Calculated properties

PET-OMAD-S (machine-learned potential) run on Al₅Cu₆Ta (Cmmm, orthorhombic), (001) plane strained biaxially by +0.8% finished: atomic volume = 13.4 Å^3/atom
hybrid DFT (HSE06) run on BaSn2Te3 (P-3m1), +2.4% uniaxial strain along [0001] finished: atomic volume = 36.2 Å^3/atom
DFT (PBEsol) run on Ca₂N₄TiZr (P4mm, tetragonal) finished: atomic volume = 14.4 Å^3/atom
vdW-DF-C09 run on IrCo3 (C2/m) finished: atomic volume = 11.4 Å^3/atom